DFT results

When a bilayer of GaSe-type GaInSe2 (Se-Ga-In-Se from the bottom) on ZrSe2 in AbC CbbC stacking (sites lettered from the bottom, anions in capitals, strained to a common lattice) is calculated with LDA (remark: not checked against measurements), the energy relative to AbC AccA stacking is 74.17 meV per unit cell, the van der Waals gap (distance between facing atomic planes) is 3.595 Å and the out-of-plane potential difference (top minus bottom, in vacuum) is -43.2 mV. When a bilayer of GaSe-type Ga2SeTe (Te-Ga-Ga-Se from the bottom) on SnSe2 with its upper layer shifted 5/12 of the cell's long diagonal from AbC CbbC stacking (sites lettered from the bottom, anions in capitals, strained to a common lattice, AbC AccA is at 1/3) is calculated with r²SCAN+rVV10 (remark: not checked against measurements; rough, as the gap is nearly or fully closed), the energy relative to AbC AccA stacking is 11.56 meV per unit cell, the van der Waals gap (distance between facing atomic planes) is 3.391 Å and the out-of-plane potential difference (top minus bottom, in vacuum) is -147.8 mV. When a bilayer of GaSe-type Ga2SSe (Se-Ga-Ga-S from the bottom) on SnS2 midway between AbC AccA and AbC BaaB stacking (sites lettered from the bottom, anions in capitals, strained to a common lattice) is calculated with HSE06-D3(BJ) on r²SCAN+rVV10 geometries (remark: not checked against measurements; sensitive to the layer spacing, which this method didn't relax), the energy relative to AbC AccA stacking is 25.19 meV per unit cell.